Calculated properties

[binary-encounter-Bethe (BEB) theory on Hartree-Fock orbitals with an ωB97M-V threshold] gaseous RuClBr3, name: tribromochlororuthenium (remark: not checked against measurements; Hartree-Fock's electronic state may differ from DFT's): total electron impact ionisation cross-section at 10 eV = 0.174 Å², total electron impact ionisation cross-section at 12 eV = 0.831 Å², total electron impact ionisation cross-section at 15 eV = 3.16 Å², total electron impact ionisation cross-section at 20 eV = 7.82 Å², total electron impact ionisation cross-section at 30 eV = 13.6 Å², total electron impact ionisation cross-section at 50 eV = 18.0 Å²
[binary-encounter-Bethe (BEB) theory on Hartree-Fock orbitals with an ωB97M-V threshold] gaseous RhMe(CO)2, name: dicarbonyl(methyl)rhodium (remark: not checked against measurements; Hartree-Fock's electronic state may differ from DFT's): total electron impact ionisation cross-section at 10 eV = 0.241 Å², total electron impact ionisation cross-section at 12 eV = 0.789 Å², total electron impact ionisation cross-section at 15 eV = 2.03 Å², total electron impact ionisation cross-section at 20 eV = 4.45 Å², total electron impact ionisation cross-section at 30 eV = 8.63 Å², total electron impact ionisation cross-section at 50 eV = 12.4 Å²
[binary-encounter-Bethe (BEB) theory on Hartree-Fock orbitals with an ωB97M-V threshold] gaseous Ir(OAc), name: (acetato)iridium (remark: not checked against measurements; its ionization threshold is unsure; Hartree-Fock's electronic state may differ from DFT's; a ground state's spin is unsure): total electron impact ionisation cross-section at 10 eV = 0.220 Å², total electron impact ionisation cross-section at 12 eV = 0.830 Å², total electron impact ionisation cross-section at 15 eV = 2.19 Å², total electron impact ionisation cross-section at 20 eV = 4.86 Å², total electron impact ionisation cross-section at 30 eV = 8.89 Å², total electron impact ionisation cross-section at 50 eV = 12.4 Å²
[binary-encounter-Bethe (BEB) theory on Hartree-Fock orbitals with an ωB97M-V threshold] gaseous CCl2I2, name: dichlorodiiodomethane (remark: not checked against measurements): total electron impact ionisation cross-section at 10 eV = 0.135 Å², total electron impact ionisation cross-section at 12 eV = 1.24 Å², total electron impact ionisation cross-section at 15 eV = 3.95 Å², total electron impact ionisation cross-section at 20 eV = 8.26 Å², total electron impact ionisation cross-section at 30 eV = 13.6 Å², total electron impact ionisation cross-section at 50 eV = 17.3 Å²